Simulation summary

## diamond cubic Si (Fd-3m), Zn on Si's site next to interstitial H, charge 0, spin 1/2, about C1 symmetry, nucleus: Si with 4 Si at 2.36 to 2.37 Å, 3.76 Å from the atom with the most spin
HSE06 results
remark: probably depends on the cell's size
∫(ρ↑ − ρ↓) dV over the atom's Voronoi cell: 0.031 electrons
s contribution to the site's PAW-sphere spin magnetisation: 0.001 electrons
net p-electron spin within the atom's projector augmented-wave sphere: 0.013 electrons
d-projected spin magnetization within the atom's PAW sphere: 0.001 electrons

## 4H-carborundum, N_C–F_C pair, 4H polytype, charge +1, spin 1/2, on the hexagonal site of C and the quasi-cubic site of C, about C1 symmetry, nucleus: Si with 3 C at 1.86 to 1.90 Å, with the most spin
PBEsol on HSE06 geometries results
remark: this charge is never the stable one
∫(ρ↑ − ρ↓) dV over the atom's Voronoi cell: 0.321 electrons

## α-quartz silicon(IV) oxide, F_i–N_O pair, charge +1, spin 1/2, about C1 symmetry, nucleus: Si with 3 O at 1.58 Å and 1 N at 1.84 Å, 1.84 Å from the atom with the most spin
HSE06 results
∫(ρ↑ − ρ↓) dV over the atom's Voronoi cell: -0.006 electrons
s contribution to the site's PAW-sphere spin magnetisation: -0.003 electrons
net p-electron spin within the atom's projector augmented-wave sphere: -0.007 electrons
d-projected spin magnetization within the atom's PAW sphere: -0.001 electrons

## ferroelectric orthorhombic hafnium(IV) oxide, F_O, charge 0, spin 1/2, on the O site with 3 Hf at a mean 2.10 Å, about C1 symmetry, nucleus: Hf with 7 O at 2.07 to 2.19 Å, 3.3 Å from the atom with the most spin
HSE06 results
remark: this charge is never the stable one; the electron may be partly the host's own
∫(ρ↑ − ρ↓) dV over the atom's Voronoi cell: 0.070 electrons
net p-electron spin within the atom's projector augmented-wave sphere: 0.001 electrons
d-projected spin magnetization within the atom's PAW sphere: 0.058 electrons

## β-trisilicon tetranitride (P63/m), Au_Si, charge +1, spin 1, about C1 symmetry, nucleus: N with 2 Si at 1.76 to 1.77 Å and 1 Au at 1.94 Å, with the most spin
r²SCAN on HSE06 geometries results
∫(ρ↑ − ρ↓) dV over the atom's Voronoi cell: 0.480 electrons